Calculated properties

amorphous-like RuO2 layer on Ru(0001) with 3.8 surface OH per nm² (modelling Ru's native oxide), reaction CoCp2 → C10H9Co* + H* (by C-H scission, and then H2O leaves to the gas, taking the surface's OH with it; CoCp2 = bis(cyclopentadienyl)cobalt), 1.57 nm² supercell
functional: optB88-vdW//r²SCAN+rVV10
remark: not checked against measurements; its electronic state is in doubt; one patch of a glass that a learned potential made
reaction energy (from the separated reactants to the adsorbed products): -1.38 eV
reaction energy (from the separated reactants to the separated products): -1.13 eV
desorption energy of the gaseous product: 0.25 eV

OH-terminated amorphous HfO2 (6.7 OH nm⁻²), SiCl4 adsorbed, 1.19 nm² supercell
functional: transition-state theory on optB88-vdW//r²SCAN+rVV10
remark: not checked against measurements; one patch of a glass that a learned potential made
Arrhenius activation energy of molecular desorption (250 °C): 1.19 eV
log10 of the rate constant of molecular desorption in s⁻¹ (150 °C): 4.1
log10 of the rate constant of molecular desorption in s⁻¹ (250 °C): 6.8
log10 of the rate constant of molecular desorption in s⁻¹ (350 °C): 8.6
log10 of the rate constant of molecular desorption in s⁻¹ (450 °C): 9.9

hydroxylated rutile SnO2(110), with 4.7 terminal OH and 4.7 bridging OH per nm², reaction O-H* + MoCl5 → O-MoCl4* + HCl, 1.29 nm² cell, gas at 10 Pa
functional: transition-state theory on rev-vdW-DF2//r²SCAN+rVV10
remark: this method missed its lab check on sticking probabilities; includes a surface proton's move; other bonds change too; sensitive to the slab's thickness; the saddle may be that of another motion
Arrhenius activation energy of the reaction from the adsorbed state (250 °C): 0.70 eV
log10 of the rate constant of the reaction from the adsorbed state in s⁻¹ (250 °C): 6.5

clean Ru(0001) surface, reaction [C6H6N]* + Hf(MeCp)2Me2 → Me* + [C6H6N]Hf(MeCp)2Me* (Hf(MeCp)2Me2 = dimethylbis(methylcyclopentadienyl)hafnium) at a full inhibitor layer of aniline (bound by aniline → C6H6N* + ½ H2; 1.9 per nm²), 1.57 nm² supercell
functional: r²SCAN+rVV10
remark: not checked against measurements; an unconfirmed saddle
transition-state energy (relative to the separated reactants): -0.59 eV
activation barrier (from the adsorbed state): 0.44 eV

bare W(110), reaction C4H11Si* → C4H9* + H2Si* at a full inhibitor layer of butylsilane (bound by SiH3(nBu) → SiC4H11* + ½ H2; 4.7 per nm²), 1.48 nm² cell
functional: transition-state theory on optB88-vdW//r²SCAN+rVV10
remark: r2SCAN+rVV10 missed its lab check on layers' densities and losses; a higher saddle may lie on the way; the product can fall back, so it assumes a further step that takes 1 s; the products may lie far above their lowest places; with estimated vibrations
log10 of the net rate per site in s⁻¹, ignoring competing reactions (150 °C): -18.8
log10 of the net rate per site in s⁻¹, ignoring competing reactions (250 °C): -15.2
log10 of the net rate per site in s⁻¹, ignoring competing reactions (350 °C): -12.8
log10 of the net rate per site in s⁻¹, ignoring competing reactions (450 °C): -11.1

clean Cu(100) surface, reaction Ru(EtCp)2 → C14H17Ru* + H* (by C-H scission; Ru(EtCp)2 = bis(ethylcyclopentadienyl)ruthenium) at a full inhibitor layer of aniline (bound by aniline → C6H6N* + ½ H2; 3.9 per nm²), 1.01 nm² supercell
functional: r²SCAN+rVV10
Bader charge of the reacting C atom at the transition state: -0.18 e
Bader charge of the reacting H atom at the transition state: -0.12 e

a-Si3N4 with an areal density of 4.3 per nm² for NH2 and 4.3 per nm² for NH, reaction [C8H18O3P]* + Mo(CO)6 → [C8H18O3P]Mo(CO)5* + CO at a full inhibitor layer of octylphosphonic acid (bound by OctPO3H2 + NH2* → PC8H18O3* + NH3; 4.3 per nm²), 1.16 nm² periodic slab, gas held at 10 Pa
functional: transition-state theory on HSE06-D3(BJ)//r²SCAN+rVV10
remark: not checked against measurements; from a constrained structure, not a true saddle; its edge-sharing tetrahedra may be unusually reactive; one patch of a glass that a learned potential made; the final products' energy is unknown; the slab has a lower form; with estimated vibrations
log10 of the net rate per site in s⁻¹, ignoring competing reactions (150 °C): -52.8
log10 of the net rate per site in s⁻¹, ignoring competing reactions (250 °C): -42.8
log10 of the net rate per site in s⁻¹, ignoring competing reactions (350 °C): -35.9

OH-terminated amorphous SiO2 (4.1 OH nm⁻²), tricarbonyl(trimethylenemethane)ruthenium adsorbed on a full inhibitor layer of (dimethylamino)dimethyl(3,3,3-trifluoropropyl)silane (bound by SiMe2(C2H4CF3)(NMe2) + H* → SiC5H10F3* + C2H7N; 2.1 per nm²), less one molecule per cell,, 1.45 nm² supercell
functional: rev-vdW-DF2//r²SCAN+rVV10
remark: not checked against measurements; one patch of a glass that a learned potential made; the slab has a lower form
molecular adsorption energy (negative if bound): -0.60 eV

amorphous MoO3 with 4.1 OH per nm² (a model of molybdenum's native oxide), H2O adsorbed on a full inhibitor layer of pyridine (bound by pyridine → C5H4N* + H*; 2.0 per nm²), 1.46 nm² cell
functional: r²SCAN+rVV10
remark: this method missed its lab check on layers' densities and losses; a structure isn't fully relaxed; its electronic state is in doubt; one patch of a glass that a learned potential made
molecular adsorption energy (negative if bound): -0.47 eV

amorphous Al2O3 surface with 7.2 F atoms per nm², reaction Mo(PhEt)2 → Mo(PhEt)* + PhEt (Mo(PhEt)2 = bis(ethylbenzene)molybdenum), 2.22 nm² supercell
functional: HSE06-D3(BJ)//r²SCAN+rVV10
remark: not checked against measurements; a structure isn't fully relaxed; its electronic state is in doubt; one patch of a glass that a learned potential made; the slab has a lower form
reaction energy (from the separated reactants to the adsorbed products): 1.03 eV
reaction energy (from the separated reactants to the separated products): 1.71 eV
desorption energy of the gaseous product: 0.68 eV

dimerized (100) face of Si0.5Ge0.5 (2×1 reconstruction, every dimer atom singly H-terminated), reaction Ge-H* + Si3H8 → Ge-SiH(SiH3)2* + H2, 1.22 nm² periodic slab, gas held at 10 Pa
functional: transition-state theory on rev-vdW-DF2//r²SCAN+rVV10
remark: not checked against measurements; one random arrangement of the alloy
log10 of the rate constant of desorption of the gaseous product in s⁻¹ (250 °C): 12.4

bare TiN(100) slab, reaction [C3H5O]* + Ru(tmm)(CO)3 → [C3H5O]Ru(tmm)(CO)2* + CO (Ru(tmm)(CO)3 = tricarbonyl(trimethylenemethane)ruthenium) at a full inhibitor layer of acetone (bound by acetone → C3H5O* + ½ H2; 3.4 per nm²), 1.78 nm² periodic slab, gas held at 10 Pa
functional: transition-state theory on rev-vdW-DF2//r²SCAN+rVV10
remark: not checked against measurements; a higher saddle may lie on the way; from a constrained structure, not a true saddle; its electronic state is in doubt; the constraint may raise the top; the true top may be higher; with estimated vibrations
log10 of the net rate per site in s⁻¹, ignoring competing reactions (150 °C): -31.7
log10 of the net rate per site in s⁻¹, ignoring competing reactions (250 °C): -26.1
log10 of the net rate per site in s⁻¹, ignoring competing reactions (350 °C): -22.3

wurtzite CoO(0001) with 5.7 bridging OH per nm² (a model of cobalt's native oxide), reaction Ru(acac)2(CO)2 → Ru(acac)(CO)2* + acac* (Ru(acac)2(CO)2 = bis(acetylacetonato)dicarbonylruthenium), 1.40 nm² cell, gas at 10 Pa
functional: transition-state theory on HSE06-D3(BJ)//r²SCAN+rVV10
remark: r2SCAN+rVV10 missed its lab check on sticking probabilities; a lower path may exist; a lower, reacted state exists; the product can fall back, so it assumes a further step that takes 1 s
log10 of the net rate per site in s⁻¹, ignoring competing reactions (150 °C): -5.0
log10 of the net rate per site in s⁻¹, ignoring competing reactions (250 °C): -4.8
log10 of the net rate per site in s⁻¹, ignoring competing reactions (350 °C): -5.9
log10 of the net rate per site in s⁻¹, ignoring competing reactions (450 °C): -7.4

clean Mo(110) surface, MoCl5 adsorbed on a full inhibitor layer of iodoethane (bound by EtI → C2H5* + I*; 2.6 per nm²), less one molecule per cell,, 1.54 nm² supercell
functional: r²SCAN+rVV10
remark: the inhibitors move aside, over an unknown barrier
shortest distance from the molecule's Cl to the surface's Mo: 2.43 Å
shortest distance from the molecule's Mo to the surface's Mo: 2.63 Å
height of the precursor's Mo above the undisturbed layer's top heavy atom: -0.4 Å
net Bader charge of the adsorbed molecule: -1.87 e

AlN(0001), with NH2 on three in four of the top Al atoms and NH3 on the rest, carrying the product of N-H* + MoO2Br2 → N-MoO2Br* + HBr, reaction MoO2Br* + H2 → MoHO2* + HBr, 1.00 nm² cell, gas at 10 Pa
functional: transition-state theory on rev-vdW-DF2//r²SCAN+rVV10
remark: not checked against measurements; an unconfirmed saddle; the adsorbed by-product has given its proton to another atom; the polar slab has an unscreened field; the precursor's own reaction is doubtful; with estimated vibrations
log10 of the net rate per site in s⁻¹, ignoring competing reactions (150 °C): -13.8
log10 of the net rate per site in s⁻¹, ignoring competing reactions (250 °C): -10.4
log10 of the net rate per site in s⁻¹, ignoring competing reactions (350 °C): -8.1
log10 of the net rate per site in s⁻¹, ignoring competing reactions (450 °C): -6.4

H-capped germanium (100)-(2×1) surface, one H on each atom of the dimers, reaction Ge-H* + PH2(tBu) → Ge-PH(tBu)* + H2 (PH2(tBu) = (tert-butyl)phosphine), 1.28 nm² periodic slab, gas held at 10 Pa
functional: transition-state theory on HSE06-D3(BJ)//r²SCAN+rVV10
remark: r2SCAN+rVV10 missed its lab check on sticking probabilities; with estimated vibrations
log10 of the net rate per site in s⁻¹, ignoring competing reactions (150 °C): -17.4
log10 of the net rate per site in s⁻¹, ignoring competing reactions (250 °C): -14.1
log10 of the net rate per site in s⁻¹, ignoring competing reactions (350 °C): -11.9
log10 of the net rate per site in s⁻¹, ignoring competing reactions (450 °C): -10.2

Si(100)(2×1) saturated with one OH/H pair per dimer (all OH on one side of the row), HfCl4 adsorbed on a full inhibitor layer of (dimethylamino)trimethylsilane (bound by SiMe3(NMe2) + H* → SiC3H9* + C2H7N; 3.4 per nm²), 1.18 nm² periodic slab, gas held at 10 Pa
functional: transition-state theory on HSE06-D3(BJ)//r²SCAN+rVV10
remark: not checked against measurements; with estimated vibrations
log10 of the equilibrium fractional coverage by the intact molecule, ignoring reactions (250 °C): -9.5

clean Co(0001) surface, reaction [C6H17N2Si]* + Ru(EtCp)2 → EtCp* + [C6H17N2Si]Ru(EtCp)* (Ru(EtCp)2 = bis(ethylcyclopentadienyl)ruthenium) at a full inhibitor layer of bis(dimethylamino)dimethylsilane (bound by SiMe2(NMe2)2 → SiC6H17N2* + ½ H2; 0.7 per nm²), 1.47 nm² periodic slab, gas held at 10 Pa
functional: transition-state theory on rev-vdW-DF2//r²SCAN+rVV10
remark: not checked against measurements; from a constrained structure, not a true saddle; with estimated vibrations
log10 of the rate constant of the reaction from the adsorbed state in s⁻¹ (250 °C): -7.9